Computed values

## MnCoGe (space group P4/nmm), transition: Néel
PBE force theorem, mean field results
mean-field Néel temperature by the force theorem: 727 K

## zinc-blende cobalt(II) oxide (space group F-43m), transition: Néel
PBE force theorem, mean field results
mean-field Néel temperature by the force theorem: 192 K

## K2MnPdF6 (space group P4/m), transition: Néel
PBE force theorem, mean field results
mean-field Néel temperature by the force theorem: 734 K

## CoAlBO4 (space group I-4), transition: Néel
PBE force theorem, mean field results
mean-field Néel temperature by the force theorem: 36 K

## Ti2Fe2GeAs (space group Pmc2_1), transition: Néel
PBE force theorem, mean field results
mean-field Néel temperature by the force theorem: 759 K